Relaxed structures from a DFT study of Hf on Ge's site at the Lomer edge dislocation in Ge (Fd-3m)

They can include metastable forms and reference structures, such as a clean host or a free molecule. Learned potentials proposed many of the starting structures, and made any amorphous part.

The defect in the dipole's cell (Ge559Hf, charge +2), relaxed in r2SCAN:
560
Lattice="19.962 -20.1924 -2.0262 19.9653 20.1924 1.9898 0 0 16.0607" pbc="T T T"
Ge 20.058 -18.033 -0.018
Ge 22.16 -16.591 -0.023
Ge 18.186 -16.538 -0.017
Ge 20.5 -12.269 -0.021
Ge 24.503 -12.274 -0.025
Ge 16.599 -12.208 -0.018
Ge 12.662 -12.084 -0.014
Ge 26.568 -10.852 -0.025
Ge 10.646 -10.766 -0.009
Ge 14.671 -10.766 -0.016
Ge 18.571 -10.791 -0.019
Ge 22.506 -10.818 -0.024
Ge 8.639 -6.78 -0.006
Ge 12.637 -6.779 -0.012
Ge 16.518 -6.612 -0.017
Ge 20.393 -6.489 -0.023
Ge 24.425 -6.448 -0.028
Ge 28.532 -6.34 -0.014
Ge 32.69 -6.343 -0.015
Ge 10.639 -5.485 -0.008
Ge 6.773 -5.275 -0.007
Ge 14.507 -5.273 -0.011
Ge 18.355 -5.055 -0.019
Ge 22.332 -5.027 -0.024
Ge 26.39 -4.944 -0.033
Ge 30.611 -4.882 -0.046
Ge 34.829 -4.947 -0.039
Ge 9.391 -1.322 -0.009
Ge 11.883 -1.322 -0.006
Ge 5.639 -0.827 -0.003
Ge 15.636 -0.827 -0.014
Ge 1.616 -0.746 0
Ge 19.667 -0.744 -0.018
Ge 23.706 -0.683 -0.021
Ge 37.515 -0.683 -0.034
Ge 27.761 -0.511 -0.024
Ge 33.466 -0.512 -0.031
Ge 30.613 -3.227 1.934
Ge 19.687 -19.442 1.987
Ge 22.342 -15.158 1.986
Ge 18.369 -15.125 1.99
Ge 20.405 -13.694 1.987
Ge 24.428 -13.739 1.983
Ge 16.527 -13.578 1.99
Ge 10.64 -9.43 1.997
Ge 14.666 -9.426 1.991
Ge 18.569 -9.398 1.989
Ge 22.505 -9.366 1.983
Ge 26.563 -9.353 1.986
Ge 30.608 -9.338 1.979
Ge 8.624 -8.111 2.002
Ge 12.66 -8.11 1.996
Ge 16.596 -7.982 1.992
Ge 20.495 -7.915 1.986
Ge 24.503 -7.914 1.982
Ge 28.57 -7.843 1.993
Ge 10.637 -4.184 1.999
Ge 6.863 -3.914 2.002
Ge 14.411 -3.913 1.996
Ge 18.161 -3.639 1.986
Ge 22.148 -3.593 1.983
Ge 26.262 -3.486 1.978
Ge 34.96 -3.491 1.973
Ge 8.864 -2.61 1.998
Ge 12.41 -2.61 2.003
Ge 5.189 -2.224 2.004
Ge 16.089 -2.222 1.994
Ge 20.043 -2.151 1.99
Ge 24.065 -2.102 1.985
Ge 37.154 -2.104 1.97
Ge 28.222 -1.95 1.965
Ge 33.003 -1.951 1.958
Ge 8.275 1.966 2.002
Ge 13.004 1.965 1.997
Ge 4.112 2.109 2.005
Ge 17.171 2.107 1.994
Ge 21.193 2.156 1.991
Ge 25.141 2.237 1.995
Ge 36.084 2.24 1.982
Ge 28.841 2.606 1.971
Ge 32.386 2.607 1.974
Ge 10.638 3.237 1.999
Ge 6.305 3.493 2.001
Ge 14.975 3.49 1.999
Ge 19.09 3.596 1.997
Ge 23.072 3.649 1.997
Ge 26.838 3.91 1.982
Ge 34.39 3.911 1.974
Ge 30.614 4.182 1.977
Ge 8.62 7.824 2
Ge 12.668 7.822 1.998
Ge 16.748 7.913 1.998
Ge 20.752 7.917 1.994
Ge 24.653 7.98 1.987
Ge 28.59 8.107 1.982
Ge 10.644 9.331 1.998
Ge 14.681 9.337 1.998
Ge 18.744 9.368 1.995
Ge 22.681 9.396 1.989
Ge 26.584 9.424 1.987
Ge 24.727 13.577 1.987
Ge 16.83 13.739 1.993
Ge 20.857 13.697 1.993
Ge 22.894 15.132 1.989
Ge 18.921 15.16 1.991
Ge 20.054 -18.035 3.995
Ge 22.157 -16.593 3.991
Ge 18.178 -16.545 3.994
Ge 20.501 -12.268 3.994
Ge 24.503 -12.274 3.992
Ge 16.598 -12.208 3.997
Ge 12.661 -12.084 4.001
Ge 26.568 -10.851 3.994
Ge 10.646 -10.766 4.006
Ge 14.67 -10.766 3.999
Ge 18.57 -10.791 3.996
Ge 22.507 -10.817 3.991
Ge 8.638 -6.78 4.009
Ge 12.637 -6.779 4.003
Ge 16.519 -6.612 3.998
Ge 20.397 -6.487 3.992
Ge 24.429 -6.446 3.988
Ge 28.557 -6.3 3.982
Ge 32.664 -6.302 3.98
Ge 10.639 -5.486 4.007
Ge 6.771 -5.275 4.009
Ge 14.508 -5.273 4.005
Ge 18.358 -5.055 3.996
Ge 22.338 -5.027 3.991
Ge 34.82 -4.951 3.982
Ge 26.399 -4.947 3.987
Ge 30.61 -4.763 3.971
Ge 9.391 -1.322 4.006
Ge 11.883 -1.322 4.01
Ge 5.636 -0.828 4.012
Ge 15.639 -0.827 4
Ge 1.608 -0.747 4.013
Ge 19.675 -0.746 3.997
Ge 23.722 -0.687 3.992
Ge 37.498 -0.688 3.979
Ge 27.83 -0.545 3.985
Ge 33.396 -0.546 3.978
Ge 7.862 0.549 4.009
Ge 13.413 0.548 4.005
Ge 3.762 0.691 4.012
Ge 17.519 0.69 4.002
Ge 21.567 0.749 3.999
Ge 25.602 0.832 3.995
Ge 35.625 0.833 3.98
Ge 29.367 1.321 3.982
Ge 31.862 1.321 3.984
Ge 10.642 4.772 4.007
Ge 6.438 4.955 4.009
Ge 14.846 4.952 4.006
Ge 18.908 5.029 4.004
Ge 22.885 5.061 4.002
Ge 26.742 5.271 3.988
Ge 34.481 5.273 3.982
Ge 30.612 5.483 3.985
Ge 8.592 6.307 4.008
Ge 12.691 6.305 4.006
Ge 16.819 6.447 4.006
Ge 20.847 6.491 4.003
Ge 24.73 6.61 3.995
Ge 28.614 6.777 3.99
Ge 32.613 6.777 3.983
Ge 14.691 10.835 4.01
Ge 18.747 10.821 4.002
Ge 22.682 10.789 3.997
Ge 26.58 10.764 3.994
Ge 24.654 12.207 3.994
Ge 12.685 12.346 4.017
Ge 16.75 12.273 4.002
Ge 20.756 12.271 3.999
Ge 23.082 16.548 3.997
Ge 19.105 16.595 3.999
Ge 21.208 18.039 3.995
Ge 19.687 -19.442 6.002
Ge 22.339 -15.16 5.999
Ge 18.368 -15.126 5.999
Ge 20.404 -13.695 5.999
Ge 24.426 -13.742 5.997
Ge 16.526 -13.579 6.005
Ge 10.64 -9.43 6.012
Ge 14.666 -9.426 6.005
Ge 18.57 -9.397 6.003
Ge 22.507 -9.365 5.998
Ge 26.573 -9.337 5.996
Ge 30.608 -9.331 5.994
Ge 8.624 -8.111 6.017
Ge 12.66 -8.11 6.011
Ge 16.597 -7.982 6.007
Ge 20.496 -7.914 6.001
Ge 24.504 -7.912 5.997
Ge 28.587 -7.816 5.995
Ge 10.637 -4.184 6.014
Ge 6.862 -3.913 6.017
Ge 14.412 -3.913 6.011
Ge 18.163 -3.639 6.001
Ge 22.152 -3.593 5.998
Ge 26.27 -3.486 5.996
Ge 34.952 -3.49 5.991
Ge 30.613 -3.228 5.994
Ge 8.864 -2.61 6.013
Ge 12.411 -2.61 6.018
Ge 5.187 -2.224 6.019
Ge 16.09 -2.222 6.009
Ge 20.046 -2.152 6.005
Ge 24.071 -2.103 6.001
Ge 37.148 -2.105 5.986
Ge 28.24 -1.959 5.997
Ge 32.984 -1.96 5.991
Ge 8.274 1.965 6.017
Ge 13.004 1.964 6.012
Ge 4.109 2.108 6.019
Ge 17.172 2.106 6.009
Ge 21.197 2.154 6.004
Ge 25.154 2.226 6
Ge 36.07 2.229 5.987
Ge 28.839 2.607 5.991
Ge 32.388 2.608 5.994
Ge 10.638 3.236 6.014
Ge 6.304 3.492 6.016
Ge 14.976 3.489 6.013
Ge 19.093 3.594 6.011
Ge 23.08 3.642 6.008
Ge 26.838 3.911 5.998
Ge 34.39 3.912 5.99
Ge 30.614 4.181 5.993
Ge 8.621 7.826 6.015
Ge 12.667 7.824 6.014
Ge 16.748 7.913 6.015
Ge 20.751 7.919 6.008
Ge 24.654 7.979 6.002
Ge 28.591 8.107 5.997
Ge 10.643 9.336 6.014
Ge 14.682 9.337 6.017
Ge 18.743 9.369 6.01
Ge 22.682 9.396 6.004
Ge 26.584 9.423 6.002
Ge 24.726 13.577 6.002
Ge 16.827 13.741 6.009
Ge 20.853 13.699 6.007
Ge 22.891 15.132 6.004
Ge 18.916 15.161 6.005
Ge 20.057 -18.034 8.008
Ge 22.158 -16.592 8.006
Ge 18.186 -16.538 8.005
Ge 20.5 -12.269 8.007
Ge 24.502 -12.274 8.001
Ge 16.599 -12.208 8.012
Ge 12.661 -12.084 8.015
Ge 26.567 -10.852 7.997
Ge 10.645 -10.766 8.021
Ge 14.671 -10.766 8.014
Ge 18.57 -10.791 8.011
Ge 22.505 -10.817 8.005
Ge 8.638 -6.78 8.024
Ge 12.637 -6.779 8.018
Ge 16.519 -6.612 8.013
Ge 20.397 -6.487 8.007
Ge 24.429 -6.446 8.005
Ge 28.557 -6.3 8.008
Ge 32.664 -6.302 8.007
Ge 10.639 -5.486 8.022
Ge 6.771 -5.275 8.024
Ge 14.508 -5.273 8.02
Ge 18.358 -5.055 8.011
Ge 22.338 -5.027 8.008
Ge 34.819 -4.951 8
Ge 26.399 -4.948 8.006
Ge 30.61 -4.763 8.018
Ge 9.391 -1.322 8.021
Ge 11.883 -1.322 8.024
Ge 5.635 -0.828 8.027
Ge 15.639 -0.827 8.015
Ge 1.608 -0.748 8.028
Ge 19.675 -0.746 8.011
Ge 23.722 -0.686 8.007
Ge 37.498 -0.688 7.994
Ge 27.831 -0.546 8.009
Ge 33.396 -0.546 8.002
Ge 7.862 0.549 8.024
Ge 13.413 0.548 8.02
Ge 3.762 0.691 8.027
Ge 17.519 0.689 8.017
Ge 21.566 0.749 8.014
Ge 25.602 0.831 8.008
Ge 35.625 0.833 7.994
Ge 29.367 1.321 8.001
Ge 31.862 1.321 8.003
Ge 10.641 4.772 8.021
Ge 6.437 4.955 8.023
Ge 14.846 4.951 8.02
Ge 18.909 5.027 8.017
Ge 22.883 5.062 8.01
Ge 26.742 5.27 8.005
Ge 34.48 5.273 7.998
Ge 30.612 5.482 8.001
Ge 8.592 6.306 8.021
Ge 12.69 6.304 8.02
Ge 16.821 6.444 8.019
Ge 20.847 6.492 8.015
Ge 24.73 6.609 8.01
Ge 28.613 6.776 8.005
Ge 32.612 6.777 7.998
Ge 18.746 10.821 8.017
Ge 22.681 10.79 8.011
Ge 26.58 10.763 8.009
Ge 14.68 10.851 8.019
Ge 24.653 12.207 8.009
Ge 16.748 12.275 8.017
Ge 20.754 12.272 8.013
Ge 12.666 12.375 8.02
Ge 23.08 16.548 8.012
Ge 19.1 16.594 8.014
Ge 21.204 18.038 8.01
Ge 19.697 -19.439 10.017
Ge 22.341 -15.158 10.014
Ge 18.369 -15.125 10.016
Ge 20.404 -13.694 10.014
Ge 24.428 -13.739 10.011
Ge 16.528 -13.578 10.02
Ge 10.639 -9.43 10.027
Ge 14.666 -9.426 10.02
Ge 18.568 -9.398 10.018
Ge 22.504 -9.366 10.013
Ge 26.562 -9.354 10.005
Ge 30.607 -9.338 10.01
Ge 8.624 -8.111 10.032
Ge 12.659 -8.11 10.026
Ge 16.596 -7.982 10.022
Ge 20.494 -7.915 10.015
Ge 24.502 -7.915 10.012
Ge 28.568 -7.844 9.997
Ge 10.637 -4.184 10.029
Ge 6.863 -3.914 10.032
Ge 14.411 -3.913 10.026
Ge 18.161 -3.639 10.016
Ge 22.148 -3.593 10.014
Ge 26.262 -3.487 10.013
Ge 34.96 -3.491 10.009
Ge 8.864 -2.61 10.028
Ge 12.41 -2.61 10.033
Ge 5.189 -2.224 10.034
Ge 16.088 -2.222 10.024
Ge 20.043 -2.151 10.021
Ge 24.065 -2.102 10.017
Ge 37.154 -2.104 10.002
Ge 28.222 -1.951 10.028
Ge 33.002 -1.951 10.022
Ge 8.274 1.965 10.031
Ge 13.003 1.964 10.026
Ge 4.111 2.109 10.034
Ge 17.17 2.107 10.023
Ge 21.193 2.155 10.019
Ge 25.14 2.237 10.005
Ge 36.083 2.239 9.992
Ge 28.841 2.605 10.011
Ge 32.385 2.607 10.014
Ge 10.637 3.236 10.028
Ge 6.305 3.493 10.03
Ge 14.975 3.489 10.028
Ge 19.091 3.594 10.026
Ge 23.072 3.649 10.017
Ge 26.838 3.909 10.014
Ge 34.39 3.911 10.006
Ge 30.613 4.182 10.01
Ge 8.62 7.826 10.028
Ge 12.667 7.824 10.026
Ge 16.747 7.913 10.023
Ge 20.751 7.917 10.022
Ge 24.653 7.98 10.016
Ge 28.59 8.107 10.011
Ge 10.643 9.335 10.027
Ge 14.681 9.338 10.021
Ge 18.743 9.368 10.024
Ge 22.681 9.396 10.019
Ge 26.584 9.423 10.017
Ge 24.726 13.577 10.017
Ge 16.827 13.741 10.025
Ge 20.853 13.698 10.022
Ge 22.891 15.132 10.019
Ge 18.916 15.161 10.022
Ge 30.615 -3.227 10.054
Ge 20.059 -18.032 12.025
Ge 22.161 -16.591 12.022
Ge 18.186 -16.538 12.024
Ge 20.5 -12.27 12.023
Ge 24.503 -12.275 12.019
Ge 16.599 -12.208 12.028
Ge 12.662 -12.084 12.03
Ge 26.567 -10.852 12.017
Ge 10.646 -10.766 12.036
Ge 14.671 -10.766 12.029
Ge 18.571 -10.791 12.026
Ge 22.505 -10.818 12.02
Ge 8.638 -6.78 12.039
Ge 12.636 -6.779 12.033
Ge 16.517 -6.612 12.028
Ge 20.393 -6.489 12.021
Ge 24.425 -6.448 12.02
Ge 28.531 -6.341 12.004
Ge 32.688 -6.342 12.003
Ge 10.638 -5.486 12.038
Ge 6.772 -5.275 12.039
Ge 14.507 -5.273 12.035
Ge 18.355 -5.055 12.026
Ge 22.332 -5.027 12.023
Ge 26.389 -4.944 12.026
Ge 30.609 -4.881 12.035
Ge 34.828 -4.947 12.021
Ge 9.391 -1.322 12.036
Ge 11.883 -1.323 12.04
Ge 5.639 -0.827 12.041
Ge 15.635 -0.827 12.03
Ge 1.615 -0.746 12.042
Ge 19.667 -0.745 12.025
Ge 23.705 -0.683 12.021
Ge 37.515 -0.684 12.007
Ge 27.759 -0.511 12.016
Ge 33.465 -0.513 12.011
Ge 7.864 0.55 12.039
Ge 13.412 0.549 12.035
Ge 3.766 0.692 12.042
Ge 17.515 0.69 12.032
Ge 21.557 0.75 12.029
Ge 25.568 0.857 12.013
Ge 35.659 0.857 11.999
Ge 29.36 1.31 12.019
Ge 31.868 1.309 12.021
Ge 10.641 4.772 12.035
Ge 6.438 4.955 12.037
Ge 14.846 4.952 12.034
Ge 18.907 5.029 12.031
Ge 22.884 5.061 12.027
Ge 26.741 5.271 12.02
Ge 34.482 5.273 12.013
Ge 30.612 5.486 12.015
Ge 8.592 6.307 12.036
Ge 12.69 6.305 12.034
Ge 16.818 6.448 12.033
Ge 20.847 6.491 12.031
Ge 24.729 6.61 12.025
Ge 28.612 6.777 12.02
Ge 32.614 6.778 12.013
Ge 14.69 10.835 12.029
Ge 18.747 10.82 12.032
Ge 22.681 10.789 12.026
Ge 26.58 10.763 12.024
Ge 24.653 12.207 12.024
Ge 12.683 12.347 12.022
Ge 16.749 12.273 12.032
Ge 20.756 12.271 12.028
Ge 23.082 16.548 12.028
Ge 19.105 16.594 12.03
Ge 21.207 18.038 12.025
Ge 19.698 -19.439 14.034
Ge 22.342 -15.158 14.03
Ge 18.369 -15.126 14.034
Ge 20.405 -13.695 14.031
Ge 24.428 -13.74 14.028
Ge 16.528 -13.578 14.035
Ge 10.64 -9.43 14.042
Ge 14.666 -9.426 14.036
Ge 18.569 -9.398 14.034
Ge 22.504 -9.367 14.028
Ge 26.565 -9.351 14.026
Ge 30.608 -9.341 14.025
Ge 8.624 -8.111 14.047
Ge 12.66 -8.11 14.042
Ge 16.596 -7.982 14.037
Ge 20.495 -7.915 14.031
Ge 24.502 -7.917 14.027
Ge 28.575 -7.841 14.025
Ge 10.636 -4.184 14.044
Ge 6.865 -3.913 14.047
Ge 14.409 -3.913 14.041
Ge 18.152 -3.64 14.032
Ge 22.123 -3.595 14.028
Ge 26.206 -3.466 14.026
Ge 35.014 -3.468 14.021
Hf 30.61 -3.117 14.025
Ge 8.865 -2.61 14.043
Ge 12.409 -2.61 14.048
Ge 5.193 -2.224 14.049
Ge 16.084 -2.221 14.04
Ge 20.029 -2.15 14.036
Ge 24.028 -2.103 14.032
Ge 37.193 -2.105 14.017
Ge 28.128 -1.904 14.027
Ge 33.092 -1.905 14.02
Ge 8.275 1.966 14.046
Ge 13.003 1.965 14.042
Ge 4.112 2.11 14.05
Ge 17.169 2.107 14.039
Ge 21.192 2.157 14.035
Ge 25.14 2.238 14.031
Ge 36.084 2.241 14.017
Ge 28.842 2.61 14.021
Ge 32.385 2.61 14.024
Ge 10.638 3.237 14.044
Ge 6.306 3.493 14.046
Ge 14.974 3.49 14.043
Ge 19.089 3.596 14.041
Ge 23.073 3.649 14.038
Ge 26.837 3.911 14.028
Ge 34.391 3.912 14.02
Ge 30.614 4.185 14.024
Ge 8.62 7.824 14.044
Ge 12.668 7.822 14.042
Ge 16.747 7.913 14.041
Ge 20.752 7.916 14.038
Ge 24.653 7.98 14.032
Ge 28.59 8.107 14.027
Ge 10.643 9.331 14.043
Ge 14.681 9.337 14.04
Ge 18.744 9.368 14.04
Ge 22.681 9.396 14.034
Ge 26.584 9.424 14.032
Ge 24.727 13.577 14.032
Ge 16.83 13.739 14.042
Ge 20.857 13.697 14.037
Ge 22.893 15.132 14.035
Ge 18.921 15.16 14.037
Ge 17.515 0.691 16.048
Ge 21.557 0.751 16.045
Ge 35.659 0.857 16.036
Ge 29.361 1.31 16.025
Ge 31.869 1.31 16.027
Ge 18.907 5.029 16.048
Ge 22.884 5.061 16.045
Ge 26.741 5.271 16.035
Ge 34.482 5.273 16.028
Ge 30.612 5.486 16.031
Ge 20.847 6.491 16.048
Ge 24.729 6.61 16.041
Ge 28.612 6.777 16.036
Ge 32.614 6.778 16.029
Ge 14.688 10.837 16.05
Ge 18.749 10.819 16.048
Ge 22.682 10.79 16.042
Ge 26.58 10.763 16.039
Ge 24.654 12.207 16.04
Ge 16.75 12.271 16.048
Ge 20.756 12.271 16.044
Ge 23.09 16.548 16.043
Ge 19.129 16.592 16.045
Ge 21.221 18.04 16.041
Ge 7.864 0.55 16.055
Ge 13.412 0.549 16.05
Ge 3.767 0.693 16.058
Ge 25.568 0.855 16.051
Ge 10.641 4.772 16.052
Ge 6.438 4.955 16.054
Ge 14.846 4.952 16.05
Ge 8.592 6.306 16.052
Ge 12.691 6.304 16.051
Ge 16.818 6.447 16.05
Ge 12.678 12.35 16.05
